Simulation summary

We ran r2SCAN, without spin-orbit coupling, over all directions on Sr2Ca(PO4)2 (space group R-3m) and found that its average electron effective mass is 0.54 m_e.

When sillenite-type Bi$_{12}$TiO$_{20}$ is calculated with r2SCAN, without spin-orbit coupling, over all directions, the average electron effective mass is 0.72 m_e.

We ran r2SCAN, without spin-orbit coupling, over all directions on Pb4ZrTi3O12 (space group I4mm) and found that its average electron effective mass is 1.21 m_e.

We ran r²SCAN on Mg$_{2}$NbN$_{3}$ (space group C2/m, #12) and found that its average electron effective mass is 0.45 m_e.

We ran HSE06 with spin-orbit coupling where it matters, over all directions on K$_{2}$Zn$_{3}$O$_{4}$ (space group C2/c, #15) and found that its average electron effective mass is 0.35 m_e.

When AgHg$_{2}$AlS$_{4}$ (space group I$\bar{4}$2m, #121) is calculated with HSE06 with spin-orbit coupling where it matters, over all directions, the average electron effective mass is 0.17 m_e.

We ran r2SCAN, without spin-orbit coupling, over all directions on CaReN$_{3}$ (space group C2/c, #15) and found that its average electron effective mass is 2.48 m_e.

When BaReN$_{3}$ (space group C2/c, #15) is calculated with r2SCAN, without spin-orbit coupling, over all directions, the average electron effective mass is 2.89 m_e.

We ran r2SCAN+rVV10, without spin-orbit coupling, over all directions on Sc$_{2}$(SeO$_{3}$)$_{2}$(SeO$_{4}$) (space group P2$_{1}$/c, #14) and found that its average electron effective mass is 5.79 m_e.